Calculated properties

Sn4SbP2(10-11) surface [R-3m, no. 166], d_slab = 3.5 Å
functional: DFT-HSE06
workfunction: 4.34 eV

Ni2Cu3Al3 [P-62m, no. 189], neutral V_Cu, 24-atom supercell, referenced to the pure elements
functional: MS-PBEl
remark: doubtful: it includes the strain energy of another functional's geometry
defect formation enthalpy ΔHf: 1.13 eV

CuHg2InS4 [Pmn21, no. 31], Ni_Cu, substituted fraction x = 1/4
functional: DFT-PBEsol
total spin magnetic moment of the cell: 1.074 Bohr magnetons
highest spin magnetic moment among all atomic sites: 0.687 Bohr magnetons

Nb3Au2 [I4/mmm, no. 139], Cr_Au, substituted fraction x = 1/10
functional: DFT-r2SCAN
substitutional energy: 1.13 eV